Calculated properties

amorphous SiO2 between TaN(001) electrodes with 4.0 more O per nm², Ta atom (bonded to 5 N at 2.18 to 2.34 Å; 1.9 Å from the defect's centre; 4.4 Å into the electrode from the electrode's other outer plane) at an N vacancy (4.4 Å into the electrode from the electrode's outer plane) in a stack by r2SCAN ΔSCF (remark: atoms' shifts narrowly missed their lab check; one small model of the interface) => offset of the solid's Fermi-referenced Ta 4f binding energy from the vacuum-referenced Ta 4f ionization energy of gaseous TaF$_{5}$ -12.21 eV, Ta 4f XPS chemical shift from the mean line of the electrode interior in the defect-free stack -0.39 eV